| compound | space group | case | method | result |
|---|---|---|---|---|
| Ba1 Mg2 O8 P2 | P-3 | - | HSE | lattice constant a 5.333 Å; lattice constant c 8.082 Å; density 3.136 g/cm³; mean distance to the nearest neighbour 1.678 Å; shortest distance from O to its first shell of neighbours 1.504 Å; longest distance from O to its first shell of neighbours 1.542 Å |
| Ag2 Cl6 K1 P1 | R3 | (0001) biaxial strain, ε = +1% | HSE | lattice constant a 7.405 Å; lattice constant c 20.18 Å; density 2.591 g/cm³; mean distance to the nearest neighbour 2.415 Å; shortest distance from Ag to its first shell of neighbours 2.503 Å; longest distance from Ag to its first shell of neighbours 3.328 Å |